First-principles data

When Si: the Si(001) surface with 1 Ga and 3 H added, structure 0bf6cd is calculated with PBEsol, the energy difference ΔE with respect to the starting configuration is -0.60 eV. We ran PBEsol on GaAs: GaAs with 2 N and 1 H added, and 2 As and 1 Ga removed, in charge state −2, structure 000ce6 and found that its energy difference ΔE with respect to the starting configuration is 0.95 eV. We ran r2SCAN on HfO2: monoclinic HfO2 with 2 O added, in charge state −2, structure a914dd and found that its energy difference ΔE with respect to the starting configuration is -0.49 eV. We ran PBEsol on Al2O3: α-Al2O3 with 1 C and 1 H added, and 1 Al and 2 O removed, in charge state +2, structure 21afcf and found that its energy difference ΔE with respect to the starting configuration is 0.72 eV. We ran r2SCAN on SiO2: α-quartz with 1 O and 1 P added, and 1 Si removed, in charge state +1, structure b6f002 and found that its energy difference ΔE with respect to the starting configuration is -2.80 eV. When Ru: the Ru(0001) surface with 1 F and 2 H added, structure 8b4a5c is calculated with r2SCAN, the energy difference ΔE with respect to the starting configuration is -3.38 eV. We ran PBEsol on SiC: 4H-SiC with 2 C and 3 O added, in charge state −1, structure fe5ef5 and found that its energy difference ΔE with respect to the starting configuration is 2.73 eV. We ran PBEsol on BN: monolayer hexagonal BN with 2 B and 2 O added, and 1 N removed, structure fc8a4b and found that its energy difference ΔE with respect to the starting configuration is -3.70 eV. We ran PBEsol on CdTe: CdTe with 1 In and 1 P added, and 1 Cd and 2 Te removed, in charge state −2, structure 1dc9ef and found that its energy difference ΔE with respect to the starting configuration is 0.15 eV. When GaN: the GaN(10−10) surface with 1 Mg and 1 O added, structure 585f33 is calculated with PBEsol, the energy difference ΔE with respect to the starting configuration is 0.16 eV. We ran r2SCAN on ZrO2: monoclinic ZrO2 with 2 Al and 1 Cl added, and 2 Zr removed, in charge state −1, structure b98b2e and found that its energy difference ΔE with respect to the starting configuration is -1.85 eV. When Cu: the Cu(111) surface with 1 Cu, 2 O and 1 S added, structure f76d63 is calculated with PBEsol, the energy difference ΔE with respect to the starting configuration is -0.74 eV. We ran PBEsol on Ge: the Ge(001) surface with 1 Cl, 1 Ge, 1 S and 2 H added, structure 8100f8 and found that its energy difference ΔE with respect to the starting configuration is 0.17 eV. We ran r2SCAN on MoS2: monolayer MoS2 with 3 Mo removed, structure 3be2a3 and found that its energy difference ΔE with respect to the starting configuration is -0.14 eV.